## gas-phase reaction PMeCl2 → PCl2 + Me
PBE0-D3(BJ) results
BDE_298: 286.6 kJ mol⁻¹
ΔS_rxn at 298 K and 1 bar: 160 J/(mol K)

## rutile-type TiO2 with 1 La and 1 Sb substituted on the Ti sublattice per 8-formula-unit cell, minimum-energy configuration among those examined, no residual stress, sp. gr. C2, rutile parent-cell axes (a ≤ b)
DFT-LDA results
remark: not checked against measurements; the rutile cell is partly reconstructed; functionals give different forms of the rutile cell; undoped rutile TiO2 comes out much too soft; includes local shifts around the defects
average polar displacement of Ti along a: 0.008 Å
mean polar displacement Δ_Ti along b: 0.008 Å
average polar shift of Ti in the c direction: 0.000 Å

## perovskite SrHfO3 with 1 Al for Hf and 1 Nb for Hf in 8 formula units, lowest arrangement found, stress-free, space group P-1, pseudocubic axes a ≤ b ≤ c, single domain at 0 K and fixed strain
r2SCAN+rVV10 with PBEsol's Born charges and ε∞ results
remark: not checked against measurements
differential permittivity along c averaged over fields from −1 to +1 MV/cm: 37.9
P_ind along c (E = 1 MV/cm): 3.27 μC/cm2
dielectric energy density at an applied field of 1 MV/cm in the c direction: 1.62 J/cm³

## bare Si(100) in the p(2×2) buckled-dimer reconstruction, Sn atom (bonded to 4 N) of intact adsorbed Sn(NMe2)4, surface concentration Γ = 0.85 nm⁻²
r2SCAN ΔSCF on r2SCAN+rVV10 geometries results
remark: its lab check passed, but had no case like this; its calibration, in a metal, may not carry over; at best metastable, as a reacted form is lower; less sure, as electrons probably drifted into a level that the hole pulls down
Sn 3d5/2 binding energy (referenced to the vacuum level of the adsorbate-free surface, calibrated to one measured line): 491.49 eV

## Cs–W pair (neutral atoms, isolated), lowest-energy electronic solution found, vs. two non-interacting atoms
scalar-relativistic MP2 results
remark: not checked against measurements; lacks spin-orbit coupling, which matters here
pair interaction energy at an interatomic distance of 1.2 Å: 140.2 eV
pair interaction energy at an interatomic distance of 1.3 Å: 94.09 eV
pair interaction energy at an interatomic distance of 1.4 Å: 62.86 eV
pair interaction energy at an interatomic distance of 1.5 Å: 41.95 eV
pair interaction energy at an interatomic distance of 1.6 Å: 28.01 eV
pair interaction energy at an interatomic distance of 1.8 Å: 12.06 eV

## aqueous conversion of [Co(C2H7NO)(H2O)4]²⁺ (octahedral, quartet, ligand bound by 1 alcohol OH and 1 amine N, protonated at coordinated alcohol O) to [Co(C2H7NO)(H2O)5]²⁺ (octahedral, quartet, ligand bound by 1 amine N, protonated at alcohol O), balanced by liquid water; ligand, in any protonation state: ethanolamine
ωB97M-V/SMD//B3LYP-D4 with 12 explicit outer waters and a learned potential's vibrations results
remark: not checked against measurements; unsure by about 10 kJ/mol
ΔG° at 25 °C: 9.0 kJ mol⁻¹

## zincite (zinc oxide), Cu_{Zn}–V_{O} center, minimum-energy configuration at every charge state
HSE results
remark: not checked against measurements
variation in defect formation energy with Fermi level at the top of the valence band, charge state +2, isotropic volume change of -1.5%: 178 meV
variation in defect formation energy with Fermi level at the top of the valence band, charge state +2, isotropic volume change of +1.5%: -182 meV
formation enthalpy change of the defect in charge state +2 with -2% equibiaxial strain in the (001) plane, Fermi energy at the valence-band edge: 384 meV
formation enthalpy change of the defect in charge state +2 with +2% equibiaxial strain in the (001) plane, Fermi energy at the valence-band edge: -451 meV
change in defect formation energy at -1% strain under uniaxial stress along [100] for charge state +2, most favorable orientation, Fermi level at the VBM: 84 meV
change in defect formation energy at +1% strain under uniaxial stress along [100] for charge state +2, most favorable orientation, Fermi level at the VBM: -42 meV

## amorphous Al2O3 with 7.2 OH per nm², pivalic acid adsorbed, 1.11 nm² cell, gas at 10 Pa
transition-state theory on rev-vdW-DF2//r2SCAN+rVV10 results
remark: not checked against measurements; includes a surface proton's move; one patch of a glass that a learned potential made; the slab has a lower form
lg θeq for molecular adsorption at 250 °C, with no reactions considered: -1.0

## gaseous SiF3(NH3), name: amminetrifluorosilicon
ωB97X-D3(BJ) results
charge on the Si atom from Hirshfeld population analysis (HPA): 0.39 e
min. signed Hirshfeld charge on one F atom: -0.23 e
most positive Hirshfeld charge on a single F atom: -0.22 e
Hirshfeld charge on the NH3 ligand: 0.29 e
Hirshfeld spin population on the Si atom: 0.69
minimum stockholder (Hirshfeld) spin population at an individual F atom: 0.03

## B-doped layered hexagonal AlN (4.17% of cation sites, layers held flat), epitaxial constraint: wurtzite-phase (0001), biaxial strain 0%, single quasirandom configuration, Al46B2N48
r2SCAN+rVV10 results
average Bader charge of Al: 2.53 e
average Bader charge of B: 2.31 e
average Bader charge of N: -2.52 e

## gas-phase reaction ScCl2 → ScCl + Cl
PBE0-D3(BJ) results
remark: not checked against measurements; a ground state's spin is unsure
BDE_298: 496.9 kJ mol⁻¹
ΔS_rxn at 298 K and 1 bar: 100 J/(mol K)

## gaseous RhF2(NH2)⁺, quartet, cation of: amidodifluororhodium
ωB97X-D3(BJ) results
remark: a ground state's spin is unsure
maximum Hirshfeld atomic spin population for F: 0.28
Hirshfeld-integrated spin density on the amide (NH2) ligand: 0.84